Calculated properties

amorphous gallium-zinc oxide (5:1 Ga:Zn), Ga atom (bonded to 5 O at 1.82 to 2.25 Å), pristine, quenched model 8 by r²SCAN with semicore states (remark: such values missed their lab check; a learned potential made the glass) => nuclear quadrupole coupling constant C_Q of ⁷¹Ga -26.9 MHz
In-Ga-Zn oxide (amorphous, 2:3:1 metal atomic ratio), Ga atom (bonded to 5 O; 2.50 Å from the defect) at interstitial H (charge +1; as a hydroxyl; nearest metals Ga at 2.4 Å, Ga at 2.5 Å, Ga at 2.6 Å, In at 2.8 Å and Zn at 2.8 Å) by LAK on r²SCAN geometries (remark: such values missed their lab check; a learned potential made the glass) => nuclear quadrupole coupling constant C_Q of ⁷¹Ga 21.3 MHz
amorphous gallium-zinc oxide (2:1 Ga:Zn), Ga atom (bonded to 4 O; 3.85 Å from the defect) at an O vacancy (charge 0; the missing O was bonded to 3 Ga; nearest metals Ga at 1.3 Å, Ga at 1.8 Å, Ga at 2.9 Å, Zn at 3.4 Å and Ga at 3.5 Å) by r²SCAN (remark: such values missed their lab check; a learned potential made the glass; includes a lasting rearrangement of the glass) => nuclear quadrupole coupling constant C_Q of ⁷¹Ga 21.2 MHz, ηQ 0.70
amorphous Ga₂O₃ (a-Ga₂O₃), Ga atom (bonded to 4 O; 3.46 Å from the defect) at an O vacancy holding two H (charge +2; as one H on metal and a hydroxyl; the missing O was bonded to 3 Ga; nearest metals Ga at 1.9 Å, Ga at 2.3 Å, Ga at 2.5 Å, Ga at 2.7 Å and Ga at 2.9 Å) by LAK on r²SCAN geometries (remark: such values missed their lab check; a learned potential made the glass) => nuclear quadrupole coupling constant C_Q of ⁷¹Ga 20.8 MHz
In-Ga-Zn oxide (amorphous, 1:3:6 metal atomic ratio), Ga atom (bonded to 4 O at 1.85 to 1.91 Å), pristine, quenched model 6 by r²SCAN with semicore states (remark: such values missed their lab check; a learned potential made the glass) => nuclear quadrupole coupling constant C_Q of ⁷¹Ga 30.4 MHz
amorphous gallium-zinc oxide (1:1 Ga:Zn), Ga atom (bonded to 4 O at 1.81 to 1.89 Å) (the higher in coupling of 2 such), pristine, quenched model 5 by r²SCAN with semicore states (remark: such values missed their lab check; a learned potential made the glass) => nuclear quadrupole coupling constant C_Q of ⁷¹Ga 12.2 MHz
amorphous indium-gallium oxide (1:2 In:Ga), Ga atom (bonded to 4 O; 3.64 Å from the defect) at an O vacancy holding one H (charge -1; as H on metal; the missing O was bonded to 2 In and 1 Ga; nearest metals Ga at 1.6 Å, In at 2.4 Å, In at 2.5 Å, Ga at 3.2 Å and Ga at 3.4 Å) by r²SCAN (remark: such values missed their lab check; a learned potential made the glass; metals trap two of the electrons, and in HSE06 such forms are almost never as stable as charge +1; includes a lasting rearrangement of the glass; the sign means little, as η is near 1) => nuclear quadrupole coupling constant C_Q of ⁷¹Ga 13.2 MHz, ηQ 0.92
In-Ga-Zn oxide (amorphous, 1:4:1 metal atomic ratio), Ga atom (bonded to 5 O at 1.90 to 1.98 Å), pristine, quenched model 3 by r²SCAN with semicore states (remark: such values missed their lab check; a learned potential made the glass) => nuclear quadrupole coupling constant C_Q of ⁷¹Ga 16.8 MHz
amorphous indium-gallium oxide (1:5 In:Ga), Ga atom (bonded to 5 O at 1.91 to 2.00 Å), pristine, quenched model 6 by r²SCAN with semicore states (remark: such values missed their lab check; a learned potential made the glass) => nuclear quadrupole coupling constant C_Q of ⁷¹Ga 15.4 MHz
amorphous indium-gallium oxide (2:1 In:Ga), Ga atom (bonded to 6 O; 3.64 Å from the defect) at an O vacancy holding two H (charge 0; as two H on metals; the missing O was bonded to 2 In and 2 Ga; nearest metals In at 1.9 Å, Ga at 2.1 Å, In at 2.1 Å, Ga at 2.9 Å and Ga at 3.4 Å) by LAK on r²SCAN geometries (remark: such values missed their lab check; a learned potential made the glass; includes a lasting rearrangement of the glass) => nuclear quadrupole coupling constant C_Q of ⁷¹Ga 24.3 MHz
In-Ga-Zn oxide (amorphous, 3:2:1 metal atomic ratio), Ga atom (bonded to 6 O; 3.80 Å from the defect) at an O vacancy (charge 0; the missing O was bonded to 2 In, 1 Ga and 1 Zn; nearest metals In at 1.7 Å, Ga at 1.8 Å, Zn at 2.2 Å, In at 2.4 Å and In at 3.4 Å) by r²SCAN (remark: such values missed their lab check; a learned potential made the glass) => nuclear quadrupole coupling constant C_Q of ⁷¹Ga 14.6 MHz, ηQ 0.75
amorphous gallium-zinc oxide (1:2 Ga:Zn), Ga atom (bonded to 4 O; 3.93 Å from the defect) at an O vacancy holding one H (charge -1; as H on metal; the missing O was bonded to 1 Ga and 2 Zn; nearest metals Zn at 1.3 Å, Zn at 2.0 Å, Ga at 2.7 Å, Ga at 3.2 Å and Ga at 3.4 Å) by r²SCAN (remark: such values missed their lab check; a learned potential made the glass; metals trap two of the electrons, and in HSE06 such forms are almost never as stable as charge +1; the sign means little, as η is near 1) => nuclear quadrupole coupling constant C_Q of ⁷¹Ga -16.9 MHz, ηQ 0.99